cubic AlAs / GGA-PBE / density: 3.587 g/cm³ / mean distance to the nearest neighbour: 2.484 Å / mean distance from Al to its 4 nearest neighbours: 2.484 Å [measured: density 3.76 g/cm³ (zincblende, calculated from lattice parameter)]
CuTlSe2 [I-42d], (110) surface, 6.2 Å film / WC / calculated band gap: 0.32 eV
La2Ni2In [#127] / GGA-PBEsol / density of states within about 0.2 eV of the Fermi level: 0.656 states/eV per atom
LiFeP [#129], (100) face, 3.7 Å film / r2SCAN+rVV10 (remark: doubtful) / density of states within about 0.2 eV of the Fermi level: 0.753 states/eV per atom